Simulation summary

pair of bare W(110) and, as its reference, amorphous SiO2 with 4.1 OH/nm², initial uptake of tetraisopropoxohafnium after the inhibitor acetic acid (100 Pa; a layer with a one-molecule gap in each cell wherever it stays), precursor at 10 Pa | transition-state theory on rev-vdW-DF2//r²SCAN+rVV10 (no better than guessing on published processes) (remark: this method missed its lab check on sticking probabilities; first steps on ideal surfaces, not a film's selectivity; one patch of a glass that a learned potential made; the slab has a lower form; this approach missed its lab check on selectivity; uptake on SiO2 is rough; uptake on W(110) is rough) | log10(R_W(110)/R_SiO2) for uptake at 150 °C -32.7